{"formula": "hydrogenated amorphous silicon nitride (SiN:H) with 20% H (modelled as Si44N62H26)", "case": "reaction Si-H + H2O → Si-OH + H2 of one molecule with one Si-H bond, at one 1.47 Å bond picked as typical, with the attacked Si bonded to 1 H and 3 N, and the leaving H to 1 Si, in the product", "xc": "r²SCAN+rVV10", "remark": "the glass is a bond-switching model", "distance from the attacked Si to the molecule's O [Å]": 1.64}
{"formula": "amorphous SiC:H with a hydrogen content of 42 at.% (simulation cell Si40C44H60)", "case": "reaction Si-H + H2O → Si-OH + H2 of one molecule with one Si-H bond, at one 1.49 Å bond picked for a low product, with the attacked Si bonded to 1 H and 3 C, and the leaving H to 1 Si, in the product", "xc": "r²SCAN+rVV10", "remark": "the glass is a bond-switching model", "distance from the attacked Si to the molecule's O [Å]": 1.65}
{"formula": "OSG (SiCOH) with one methyl group per three Si atoms (modeled as Si30C10O55H30)", "case": "reaction Si-CH3 + H2O → Si-OH + CH4 of one molecule with one Si-CH3 bond, at one 1.83 Å bond picked as typical, with the attacked Si bonded to O at 1.61, O at 1.62, O at 1.64 and C at 1.83 Å, and the leaving C to 3 H and 1 Si at angles of 110°, 111° and 112° to the bond, in the product", "xc": "r²SCAN+rVV10", "remark": "the glass is a bond-switching model", "distance from the attacked Si to the molecule's O [Å]": 1.62}
{"formula": "OH-containing amorphous SiO2 (OH/Si molar ratio 1/6, cell composition Si36O75H6)", "case": "reaction Si-OH + H2O → Si-OH + H2O of one molecule with one Si-OH bond, at one 1.61 Å bond picked for a low transition state, with the attacked Si bonded to 4 O, and the leaving O to 1 H and 1 Si at an angle of 120° to the bond, in the product", "xc": "r²SCAN+rVV10", "remark": "the glass is a bond-switching model", "distance from the attacked Si to the molecule's O [Å]": 1.61}
{"formula": "carbon-doped oxide (SiCOH) with two CH3 for every three Si (amorphous Si27C18O45H54 model)", "case": "reaction Si-CH3 + CH3OH → Si-OCH3 + CH4 of one molecule with one Si-CH3 bond, reaction product from one 1.83 Å bond picked for low TS energy, with 3 O and 1 C on the attacked Si and 3 H and 1 Si on the leaving C, whose other bonds made 111°, 111° and 111° with the reacting bond", "xc": "r²SCAN+rVV10", "remark": "the glass is a bond-switching model", "distance from the attacked Si to the molecule's O [Å]": 1.61}
{"formula": "amorphous SiCN:H with a hydrogen content of 39 at.% (simulation cell Si36N22C28H54)", "case": "reaction Si-H + H2O → Si-OH + H2 of one molecule with one Si-H bond, at one 1.49 Å bond picked for a low transition state, with the attacked Si bonded to 1 H, 2 N and 1 C, and the leaving H to 1 Si, in the product", "xc": "r²SCAN+rVV10", "remark": "the glass is a bond-switching model", "distance from the attacked Si to the molecule's O [Å]": 1.65}